Q: What does r2SCAN+rVV10 give for the band of the symmetric Si-Cl stretch of Cl bonded to Si (mixed with the Hf-O stretch of O bonded to Hf and Si; Si-Si stretch of Si bonded to three Cl and Si; the higher in wavenumber of 2 such; one mode per cell) at the reacting site after the step O-H* + Si2Cl6 → O-Si(SiCl3)Cl2* + HCl (SiCl3 = trichlorosilyl) on hydroxylated m-HfO$_{2}$($\bar{1}$11) (2.3 terminal OH and 2.3 μ-OH per nm²) (1.3 nm² cell) (remark: the product may have lower forms)?
A: The average interatomic distance in the bonds that stretch is 2.055 Å, the longitudinal Cartesian force constant between the bonded atoms is 14.1 eV/Å² and the share of the assigned vibration in the band is 32 %.

Task: estimate the r2SCAN+rVV10 result for the band of the symmetric N-H stretch of weakly hydrogen-bonded NH2 bonded to Si (one mode per cell) at the reacting site after the step N-H* + Ru(EtCp)(dmpd) → N-Ru(EtCp)* + Hdmpd (dmpd = 2,4-dimethylpentadienyl) on β-Si$_{3}$N$_{4}$(0001) with 6.0 NH$_{2}$/nm² and 6.0 NH/nm² (1.5 nm² cell) (remark: the product may have lower forms).
Answer: average interatomic distance in the bonds that stretch 1.014 Å, longitudinal Cartesian force constant between the bonded atoms 40.5 eV/Å² and hydrogen-to-carbon distance in the hydrogen bond 2.59 Å

Task: estimate the r2SCAN+rVV10 result for the band of the C-C stretch of CH bonded to two C and Ru (mixed with the skeletal bend at CH bonded to two C and Ru; bend of CH bonded to two C and Ru; the lower in wavenumber of 2 such; one mode per cell) at the reacting site after the step Ru(chd)(CO)3 → Ru(chd)(CO)2* + CO (chd = 1,3-cyclohexadiene) on α-cristobalite SiO2(101) with 4.9 single silanols per nm² (1.6 nm² cell) (remark: the product may have lower forms).
Answer: average interatomic distance in the bonds that stretch 1.429 Å, longitudinal Cartesian force constant between the bonded atoms 28.4 eV/Å² and share of the assigned vibration in the band 28 %

Q: What does r2SCAN+rVV10 give for the band of the Ge-H stretch of GeH bonded to Ge and two Si (one mode per cell) at the reacting site before the step Si-H* + Hf(NEtMe)4 → Si-Hf(NEtMe)3* + HNEtMe on Si0.5Ge0.5(100)-(2×1), with one H on each dimer atom (1.2 nm² cell) (remark: one random arrangement of the alloy)?
A: The average interatomic distance in the bonds that stretch is 1.540 Å and the longitudinal Cartesian force constant between the bonded atoms is 15.1 eV/Å².